Computed values

formula, symmetry, method, remark, result
NaPrFeH₆, "P3m1, #156", r2SCAN, 4f levels left out, formation energy relative to the convex hull 5 meV per atom; ρ_calc 4.46 g/cc
La12Co5Au, C2/m, r2SCAN, -, electronic density of states N(EF) with SO coupling 0.67 per eV per atom
germanium ditelluride (GeTe₂), "Fdd2, #43", r2SCAN+rVV10, -, NN Ge–Te separation 2.58 angstrom
K₂Cd₂IrO₆, "C2/m, #12", r2SCAN, -, formation energy per atom -1.24 eV per atom
C₇H₂Ag₂O₆, "C2/c, #15", r2SCAN+rVV10 shifted to the HSE06 gap, -, RI (long-wavelength limit) 1.96; optical dielectric constant 3.83; refractive index at a wavelength of 589 nm 2.03; Δn (long-wavelength limit) 0.534; refractive-index anisotropy at 589 nm 0.631; reciprocal dispersive power 15
Zr₅FeSb₂, "I4/mcm, #140", r2SCAN, -, number of 5p electrons per antimony atom in filled states 3.7; mean energy of the filled antimony 5p states measured from the Fermi level -3.61 eV
CrNp2Cl8, C2/m, r2SCAN+U+rVV10, -, formation energy per atom -2.09 eV per atom
YVSn, "P4/nmm, #129", r2SCAN, -, average Y Bader charge 1.54 e; average V Bader charge 0.43 e; average Sn Bader charge -1.97 e
Mg₃Mo₂O₈(OH)₂, "P2₁/c, #14", r2SCAN, -, cell volume per atom 12.3 Å³/atom
CaMgCu4, F-43m, r2SCAN, -, mean Ca Bader volume 12.8 Å^3; mean Mg Bader volume 7.1 Å^3; mean Cu Bader volume 18.2 Å^3
Cs₂RbUCl₆, "Pmmn, #59", r2SCAN+U, -, electric field gradient Vzz at Cs -3.34 ×10²¹ V/m²; ηQ(Cs) 0.65; magnitude of the Cs quadrupole coupling constant 0.277 MHz; highest zero-field quadrupole resonance frequency of the Cs nuclei 0.057 MHz; electric field gradient Vzz at Rb -2.69 ×10²¹ V/m²; ηQ(Rb) 0.87
RbY₂AgSe₄, "Cmcm, #63", r2SCAN+rVV10 shifted to the HSE06 gap, -, RI (long-wavelength limit) 2.48; optical dielectric constant 6.14; refractive index at a wavelength of 589 nm 2.68; Δn (long-wavelength limit) 0.070; refractive-index anisotropy at 589 nm 0.098; absorption threshold for vertical transitions at α = 1 μm⁻¹ 2.38 eV